Within r2SCAN, TbPS (Pnma) is found to have a B0 of 88 GPa.
CuFe2(AsO4)2(OH)2 (P-1) was studied in r2SCAN+U, where its B0 equals 71 GPa.
Within r2SCAN, La2Ru2CP2 (C2/m) is found to have a B0 of 127 GPa.
Ti₂VO₂(PO₄)₂ (P2₁/c) was studied in r2SCAN+U, where its B0 equals 109 GPa.
Within r2SCAN, V₂WMo (F4̄3m) is found to have a B0 of 245 GPa.
Ce2ReC2 (Pnma) was studied in r2SCAN, where its B0 equals 108 GPa.
Rh₄IrPd (P4/mmm) was studied in r2SCAN, where its B0 equals 276 GPa.
Within r2SCAN+rVV10, Ba₄SiP₄ (P4₂/nmc) is found to have a B0 of 44 GPa.
Sr₃SeS₂ (Immm) was studied in r2SCAN+rVV10, where its B0 equals 52 GPa.
Sc₄FeBi (C2/c) was studied in r2SCAN, where its B0 equals 59 GPa.
CrVAsO₆ (P4₂nm) was studied in r2SCAN+U, where its B0 equals 249 GPa.
BaPd₄O₈ (R3̄m) was studied in r2SCAN, where its B0 equals 81 GPa.
Within r2SCAN, Ti₆Ga₂Al (P6̄2m) is found to have a B0 of 114 GPa.
Within r2SCAN, La4MgIn3 (I4/mmm) is found to have a B0 of 47 GPa.
Within r2SCAN, MgCdS₂ (Cm) is found to have a B0 of 60 GPa.
Within r2SCAN, Ba₃Cu₄As₄ (C2/m) is found to have a B0 of 44 GPa.
MnCo3P4 (Pm) was studied in r2SCAN, where its B0 equals 193 GPa.
Within r2SCAN+U, CsMnF₄·2H₂O (C2/c) is found to have a B0 of 22 GPa.
Within r2SCAN, Y₂Rh₅As₂ (P4/mmm) is found to have a B0 of 149 GPa.
La₅PtAg₄ (P4/mmm) was studied in r2SCAN, where its B0 equals 60 GPa.
Within r2SCAN, TiMn₃Pd₁₂ (P4/mmm) is found to have a B0 of 169 GPa.
Sr₂InTaO₆ (Fm3̄m) was studied in r2SCAN, where its B0 equals 166 GPa.
Cu₂InAlSe₂S₂ (C2) was studied in r2SCAN, where its B0 equals 73 GPa.
SrSn2Te3 (P-3m1) was studied in r2SCAN+rVV10, where its B0 equals 42 GPa.